* Ga₂Zr₂Sc [P4/mbm]: r2SCAN meta-GGA permittivity at 633 nm (ε1) -2.8, permittivity at 633 nm (ε2) 14
* AlAu₄Sc₂La [R3̄m]: r2SCAN meta-GGA permittivity at 633 nm (ε1) -9.3, permittivity at 633 nm (ε2) 13
* RuPd₂Se₂ [Ibam]: r2SCAN meta-GGA permittivity at 633 nm (ε1) 5.3, permittivity at 633 nm (ε2) 23
* Cr4RuIr [F-43m]: r2SCAN meta-GGA permittivity at 633 nm (ε1) -2.5, permittivity at 633 nm (ε2) 45
* Y2NiRhAl4 [Amm2]: r2SCAN meta-GGA permittivity at 633 nm (ε1) -1.3, permittivity at 633 nm (ε2) 17
* Ni2FeO4 [Fd-3m]: r2SCAN+U permittivity at 633 nm (ε1) 3.4, permittivity at 633 nm (ε2) 2.6
* Ga₄Sc₂La [Immm]: r2SCAN meta-GGA permittivity at 633 nm (ε1) 0.78, permittivity at 633 nm (ε2) 15
* Ga₂Ca₃Si₂ [Immm]: r2SCAN meta-GGA permittivity at 633 nm (ε1) 13, permittivity at 633 nm (ε2) 12
* Al₄RuNi₃ [P4/mmm]: r2SCAN meta-GGA permittivity at 633 nm (ε1) 0.43, permittivity at 633 nm (ε2) 14
* MgRu2P2 [I4/mmm]: r2SCAN meta-GGA permittivity at 633 nm (ε1) 7.1, permittivity at 633 nm (ε2) 12
* Al₆TaTi [P4/mmm]: r2SCAN meta-GGA permittivity at 633 nm (ε1) 16, permittivity at 633 nm (ε2) 24
* L12 CuPd₃: r2SCAN meta-GGA permittivity at 633 nm (ε1) -13, permittivity at 633 nm (ε2) 19
* CuHfSi [Pnma]: r2SCAN meta-GGA permittivity at 633 nm (ε1) 7.8, permittivity at 633 nm (ε2) 19
* Al₅Ba₅P [P6̄m2]: r2SCAN meta-GGA permittivity at 633 nm (ε1) 2.3, permittivity at 633 nm (ε2) 18
* Y4GeSb2As [P2/m]: r2SCAN+rVV10 permittivity at 633 nm (ε1) 3.4, permittivity at 633 nm (ε2) 8.3
* Zn₄Au₄Mg₅ [I4/m]: r2SCAN meta-GGA permittivity at 633 nm (ε1) -23, permittivity at 633 nm (ε2) 19
* In₂Y₂La [Cmcm]: r2SCAN meta-GGA permittivity at 633 nm (ε1) -5.2, permittivity at 633 nm (ε2) 23
* Ni4Pt4Cu [I4/mmm]: r2SCAN meta-GGA permittivity at 633 nm (ε1) -15, permittivity at 633 nm (ε2) 22
* GaZr₄C₂ [Cmcm]: r2SCAN meta-GGA permittivity at 633 nm (ε1) 5.3, permittivity at 633 nm (ε2) 14
* Ga₄AgMg [P2/m]: r2SCAN meta-GGA permittivity at 633 nm (ε1) -31, permittivity at 633 nm (ε2) 27
* SnCd₂Li₄ [R3̄m]: r2SCAN meta-GGA permittivity at 633 nm (ε1) -6.8, permittivity at 633 nm (ε2) 12
* GaZn₆Mg [Pmm2]: r2SCAN meta-GGA permittivity at 633 nm (ε1) -29, permittivity at 633 nm (ε2) 32
* Al₃PdMg [Pnma]: r2SCAN meta-GGA permittivity at 633 nm (ε1) -13, permittivity at 633 nm (ε2) 30
* Ga₂Zn₁₅Mg₂ [R3̄m]: r2SCAN meta-GGA permittivity at 633 nm (ε1) -32, permittivity at 633 nm (ε2) 41
* Ir₂MgSc₂ [Immm]: r2SCAN meta-GGA permittivity at 633 nm (ε1) 4.0, permittivity at 633 nm (ε2) 17
* Pd₂HoSi [Pnma]: r2SCAN meta-GGA permittivity at 633 nm (ε1) 3.1, permittivity at 633 nm (ε2) 23
* Y2Th [R-3m]: r2SCAN meta-GGA permittivity at 633 nm (ε1) -4.3, permittivity at 633 nm (ε2) 30
* KTcP [P4/nmm]: r2SCAN+rVV10 permittivity at 633 nm (ε1) 1.6, permittivity at 633 nm (ε2) 4.3
* Ga₂Zn₁₀Mg [Fmmm]: r2SCAN meta-GGA permittivity at 633 nm (ε1) -40, permittivity at 633 nm (ε2) 28
* Rh₅ZrSc₂Ge₂ [P4/mbm]: r2SCAN meta-GGA permittivity at 633 nm (ε1) 4.1, permittivity at 633 nm (ε2) 17
* MoTa₂ [Cmcm]: r2SCAN meta-GGA permittivity at 633 nm (ε1) -0.99, permittivity at 633 nm (ε2) 22
* NbPd5Al [P4/mmm]: r2SCAN meta-GGA permittivity at 633 nm (ε1) 19, permittivity at 633 nm (ε2) 37